## Mn4BC in I422
hybrid DFT (HSE06) results
mean density of states in a window of roughly ±0.2 eV centred on E$_F$: 0.626 states/eV per atom

## LaO$_4$Y in No. 1, ε$_{biax}$ = +1.5% in the (010) plane
r2SCAN+rVV10 results
strain energy: 3.724 meV atom⁻¹
⟨σ$_∥$⟩ (tension positive): 2.796 GPa

## Al$_6$MoTi$_4$W in No. 12
r2SCAN+D3(BJ)-ATM results
formation energy per atom: -0.36 eV atom⁻¹

## Li$_2$Se$_3$Si in No. 44, lattice parameters set to Li$_2$GeSe$_3$ values
DFT (PBEsol) results
remark: without LO-TO splitting
highest phonon wavenumber at q = 0 (without LO–TO splitting): 467 1/cm

## Ca$_4$Cd$_4$Ge$_3$Si in No. 107
DFT (r2SCAN) results
formation energy per atom: -0.48 eV atom⁻¹

## NiTa$_3$ in No. 223
hybrid DFT (HSE06) results
Poisson's ratio ν$_H$ in the Hill approximation: 0.294
isotropic aggregate V$_P$: 4.788 km/s
aggregate shear-wave velocity V$_S$: 2.585 km/s
elastic Debye temperature θ$_D$: 339.1 K

## NaK2TlBr4 in Cmmm
DFT (r2SCAN) results
formation energy per atom: -1.76 eV atom⁻¹

## MgK2ZnH4F2 in I4/mmm
PBEsol+D3(BJ) results
largest normal-mode wavenumber at the simulation cell's Brillouin-zone center: 1550 1/cm

## MgO$_3$Si in No. 161
PET-OMAD-S (machine-learned potential) results
Hill shear modulus: 146.2 GPa
VRH Young's modulus: 362.3 GPa
C$_{11}$: 468.9 GPa
C$_{12}$: 157.6 GPa
C$_{13}$: 118.1 GPa
C$_{33}$: 375.5 GPa
lab value: MgO3Si (Ca-poor pyroxene): shear modulus 76 GPa; MgO3Si (phase not stated): Young's modulus 90 GPa (ceramic)

## half-Heusler GePtTi
DFT (LDA) results
computed energy band gap: 0.88 eV

## In2Si2O7 in C2/m, -2.4% uniaxial strain along [010]
DFT (PBEsol) results
lowest optical phonon frequency at Γ (imaginary shown as negative): 106.9 1/cm
mean electronic dielectric constant ε$_∞$: 3.514
static refractive index n(0) averaged over directions: 1.875

## Ga$_5$InSb$_6$ in No. 146
DFT (r2SCAN) results
computed energy band gap: 0.16 eV

## Br$_5$Cs$_2$IZr in No. 107, ε$_{biax}$ = -0.8% in the (100) plane
DFT (r2SCAN) results
cell parameter along the c axis: 11.06 Å
ρ: 4.255 g/cm^3
mean distance to the closest neighbouring atom: 2.948 Å
minimum distance from I to its nearest neighbors: 2.890 Å
maximum distance from I to its first-shell neighbors: 2.890 Å
lattice strain Δd/d$_0$ of the (100) planes: 0.574 %

## C$_6$HfSn$_2$Ti$_3$ in No. 156
DFT (r2SCAN) results
ρ: 5.999 g/cm^3
mean distance to the closest neighbouring atom: 2.073 Å
cell length a: 3.476 Å
cell parameter along the c axis: 16.70 Å
average distance from the Sn site to its 4 nearest neighbors: 2.164 Å

## KN$_3$ in No. 166
DD-PBE0 results
computed energy band gap: 7.79 eV

## L21 Ni$_2$SnV
rSCAN results
mean density of states in a window of roughly ±0.2 eV centred on E$_F$: 1.059 states/eV per atom
average Fermi velocity: 2.238 10⁵ m/s
spin polarisation in the vicinity of the Fermi level: 40.64 %
largest local magnetic moment (spin contribution): 1.806 Bohr magnetons

## P$_2$S$_3$ in No. 62
r2SCAN+D3(BJ) results
volume: 20.4 A^3/atom

## GeHg$_3$O$_4$ in No. 1
rVV10 results
formation energy per atom: -0.82 eV atom⁻¹

## MgSe in No. 160, uniaxial strain ε = +1% along [1$\bar{1}$00]
HISS results
computed direct band gap: 4.060 eV
lab value: unstrained MgSe (zincblende, F-43m): band gap 4.0 eV

## HRhS$_2$ in No. 31, ε$_{biax}$ = +1% in the (010) plane
PET-OMAD-S+D3(BJ) (machine-learned potential) results
strain energy: 1.638 meV atom⁻¹
⟨σ$_∥$⟩ (tension positive): 1.734 GPa

## Cd$_2$S$_2$Se$_3$Zn$_3$ in No. 44, uniaxial strain ε = -1.5% along [010]
DFT (LDA) results
volume: 22.5 A^3/atom

## BaSe$_4$Sn$_2$Sr in No. 10
DFT (r2SCAN) results
effective mass of electrons: 0.24 m0

## HfV2N in P4/nmm
DFT (PBEsol) results
lowest optical phonon frequency at Γ (imaginary shown as negative): 89.87 1/cm

## Al$_4$As$_3$N in No. 38
DFT (PBEsol) results
volume: 19.1 A^3/atom

## CGeSi$_2$ in No. 25, uniaxial strain ε = -2.25% along [010]
DFT (r2SCAN) results
mean density of states in a window of roughly ±0.2 eV centred on E$_F$: 0.053 states/eV per atom
uniaxial tensile stress (negative in compression): -4.835 GPa

## CdHg$_3$S$_8$Zn$_4$ in No. 156
DFT (r2SCAN) results
remark: doubtful
κ$_l$,avg (300 K): 1.102 W m-1 K-1
in-plane (⊥ c) lattice thermal conductivity at 300 K: 1.400 W m-1 K-1
c-axis lattice thermal conductivity at 300 K: 0.508 W m-1 K-1
orientation-averaged phonon thermal conductivity at 300 K for isotopically pure material: 1.120 W m-1 K-1

## CdS$_4$TeZn$_4$ in No. 160
HSEsol+SOC results
computed direct band gap: 0.668 eV

## BiC$_2$O$_3$ in No. 12, ε$_{biax}$ = -0.8% in the (100) plane
HSE06+D3 results
maximum distance from Bi to its first-shell neighbors: 2.386 Å
lattice strain Δd/d$_0$ of the (100) planes: 0.642 %

## Ba$_4$Hg in No. 87, lattice parameters set to Ba$_4$Zn values
DFT (r2SCAN) results
lowest optical phonon frequency at Γ (imaginary shown as negative): 39.36 1/cm

## Sc2CdGa in Immm
PET-OMAD-S (machine-learned potential) results
volume: 19.6 A^3/atom

## Cd$_6$S$_5$Se in No. 156
Stillinger-Weber (force field) results
bulk modulus: 60 GPa

## Au$_4$BaPt in No. 65, at 4 GPa
hybrid DFT (HSE06) results
remark: without LO-TO splitting
highest phonon wavenumber at q = 0 (without LO–TO splitting): 182 1/cm